Computed values

compound, symmetry, theory, result, expt.
ScFeSi, "P-62m, no. 189", WC, net magnetic moment μ 0.08 μ_B/atom, -
InAlNSb, "P3m1, no. 156", DFT-LDA, density of electronic states g(E) within roughly 0.4 eV on either side of the Fermi level 0.166 states/eV per atom, -
Ga7As3Sb4, Cm, r2SCAN meta-GGA, a-axis length 7.280 Å; b 4.203 Å; cell parameter along the c axis 24.13 Å, -
SnO, P212121, sX-LDA, calculated lowest direct band-gap energy E_dir 1.162 eV, SnO (P4/nmm): smallest direct gap 2.27 eV